crystal & space group & theory & dNN(Mn–S) [Å] & dNN(Ge–S) [Å] & dNN(Cu–S) [Å] \\
\hline
Cu13MnGe3S16 & P-43n & r2SCAN & 2.24 & 2.25 & 2.27 \\